Formula & Space group & Functional & Density [g/cm³] & Energy above competing phases [meV/atom] & Cohesive energy [eV/atom] & States at Fermi level [per eV per atom] \\
\hline
Co4Ni & R-3m, No. 166 & r²SCAN & 8.91 & 39 & 4.69 & 0.88 \\